DFT results

[DFT (r2SCAN)] AcN2 (P3121, No. 152), no spin: crystallographic density D_x = 8.79 g cm⁻³, E_coh = 5.30 eV per atom, DOS(E_F) = 0.489 per eV per atom
[r2SCAN+rVV10] CuGaTeS (Cc): crystallographic density D_x = 5.44 g cm⁻³, energy above the convex hull of competing phases = 38 meV/atom, E_coh = 3.65 eV per atom
[revTPSS] Bi3Ni (Pnma, No. 62): crystallographic density D_x = 11.14 g cm⁻³, DOS(E_F) = 0.59 per eV per atom; vs experiment: density = 10.9 g/cm³ (single crystal, X-ray density, X-ray diffraction)
[r2SCAN+rVV10] AcSBr (R-3m): crystallographic density D_x = 5.56 g cm⁻³, E_coh = 5.24 eV per atom
[r2SCAN+rVV10] Zn4Au (I4/m, No. 87): crystallographic density D_x = 10.57 g cm⁻³, energy above the convex hull of competing phases = 39 meV/atom, E_coh = 2.21 eV per atom, DOS(E_F) = 0.22 per eV per atom
[DFT (r2SCAN)] OsTa3 (P4/nmm, No. 129): crystallographic density D_x = 18.01 g cm⁻³, energy above the convex hull of competing phases = 69 meV/atom, E_coh = 8.30 eV per atom, DOS(E_F) = 0.40 per eV per atom
[r2SCAN+D4] Y4As2S3 (P2/m, No. 10): crystallographic density D_x = 4.40 g cm⁻³, energy above the convex hull of competing phases = 81 meV/atom
[DFT (r2SCAN)] Tc2RhO6 (P42/mnm, No. 136): crystallographic density D_x = 6.75 g cm⁻³, energy above the convex hull of competing phases = -7 meV/atom, E_coh = 5.35 eV per atom
[DFT (r2SCAN)] Na8TiAs4 (Fd-3m): crystallographic density D_x = 2.74 g cm⁻³, energy above the convex hull of competing phases = -61 meV/atom, E_coh = 2.59 eV per atom
[DFT (r2SCAN)] SnNiCa (Pnma, No. 62): crystallographic density D_x = 5.79 g cm⁻³, energy above the convex hull of competing phases = 4 meV/atom, E_coh = 3.83 eV per atom, DOS(E_F) = 0.54 per eV per atom
[r2SCAN+rVV10] InAsTe3 (P21/m, No. 11): crystallographic density D_x = 6.32 g cm⁻³, energy above the convex hull of competing phases = 25 meV/atom, E_coh = 2.84 eV per atom, DOS(E_F) = 0.02 per eV per atom
[r2SCAN+rVV10] Cd2SiO4 (R-3, No. 148): crystallographic density D_x = 5.48 g cm⁻³, energy above the convex hull of competing phases = 76 meV/atom, E_coh = 4.71 eV per atom
[DFT (r2SCAN)] NbCd2SbO7 (Imma, No. 74): crystallographic density D_x = 6.59 g cm⁻³, energy above the convex hull of competing phases = 0 meV/atom, E_coh = 4.75 eV per atom
[r2SCAN+rVV10] Ba2CeN2 (C2/m): crystallographic density D_x = 5.84 g cm⁻³, energy above the convex hull of competing phases = 36 meV/atom, E_coh = 4.72 eV per atom, DOS(E_F) = 0.81 per eV per atom
[DFT (r2SCAN)] Au2Ir4Sc3Lu2K (P4/mmm, No. 123): crystallographic density D_x = 12.15 g cm⁻³, E_coh = 5.66 eV per atom, DOS(E_F) = 0.281 per eV per atom
[DFT (r2SCAN)] HfTiW2C4 (P-3m1): crystallographic density D_x = 12.51 g cm⁻³, energy above the convex hull of competing phases = 30 meV/atom, E_coh = 7.77 eV per atom, DOS(E_F) = 0.05 per eV per atom
[DFT (r2SCAN)] Ti7CoO16 (P21/m, No. 11): crystallographic density D_x = 4.03 g cm⁻³, E_coh = 6.44 eV per atom
[r2SCAN+rVV10] WTeS (Cm, No. 8): crystallographic density D_x = 8.53 g cm⁻³, energy above the convex hull of competing phases = 45 meV/atom, E_coh = 5.13 eV per atom
[DFT (r2SCAN)] Ag8Mn7PoF48 (P1): crystallographic density D_x = 4.69 g cm⁻³, energy above the convex hull of competing phases = 11 meV/atom, E_coh = 3.53 eV per atom
[r2SCAN+rVV10] YBi2O6 (I4/mmm): crystallographic density D_x = 8.73 g cm⁻³, energy above the convex hull of competing phases = 133 meV/atom, E_coh = 4.73 eV per atom, DOS(E_F) = 0.25 per eV per atom
[DFT (r2SCAN)] Ti26La4N39 (P-1, No. 2): crystallographic density D_x = 4.57 g cm⁻³, energy above the convex hull of competing phases = 38 meV/atom, E_coh = 6.35 eV per atom, DOS(E_F) = 0.15 per eV per atom
[DFT (r2SCAN)] Pa7TlO19 (P-6c2, No. 188): crystallographic density D_x = 8.45 g cm⁻³, energy above the convex hull of competing phases = 66 meV/atom, E_coh = 7.23 eV per atom
[r2SCAN+rVV10] Be2ZnCdTe4 (I-4, No. 82): crystallographic density D_x = 5.53 g cm⁻³, energy above the convex hull of competing phases = 19 meV/atom, E_coh = 3.06 eV per atom
[r2SCAN+U] MoMnCa2O6 (P21/c, No. 14): crystallographic density D_x = 4.56 g cm⁻³, energy above the convex hull of competing phases = -2 meV/atom
[r2SCAN+rVV10] ZrGd2O5 (Cmcm, No. 63): crystallographic density D_x = 6.28 g cm⁻³, energy above the convex hull of competing phases = 74 meV/atom, E_coh = 7.33 eV per atom
[DFT (r2SCAN)] HfScMgN3 (C2/m, No. 12): crystallographic density D_x = 7.12 g cm⁻³, energy above the convex hull of competing phases = 6 meV/atom, E_coh = 6.25 eV per atom
[DFT (r2SCAN)] Pb5Tc2O12 (Cmcm): crystallographic density D_x = 6.10 g cm⁻³, energy above the convex hull of competing phases = -3 meV/atom, E_coh = 4.61 eV per atom
[DFT (r2SCAN)] TcIn14MnO24 (P-1, No. 2): crystallographic density D_x = 6.88 g cm⁻³, energy above the convex hull of competing phases = 18 meV/atom, E_coh = 4.61 eV per atom
[r2SCAN+rVV10] HfTl2O3 (Cmcm, No. 63): crystallographic density D_x = 9.65 g cm⁻³, energy above the convex hull of competing phases = 159 meV/atom, E_coh = 5.44 eV per atom
[DFT (LDA)] Mo8Si15As (P4mm, No. 99): crystallographic density D_x = 6.63 g cm⁻³, energy above the convex hull of competing phases = 26 meV/atom, DOS(E_F) = 0.18 per eV per atom
[r2SCAN+rVV10] Hf2KSe4 (Pnma, No. 62): crystallographic density D_x = 6.97 g cm⁻³, energy above the convex hull of competing phases = 51 meV/atom, E_coh = 5.12 eV per atom, DOS(E_F) = 0.45 per eV per atom
[DFT (r2SCAN)] Y2AsN (Pnma): crystallographic density D_x = 5.43 g cm⁻³, energy above the convex hull of competing phases = 136 meV/atom, E_coh = 5.73 eV per atom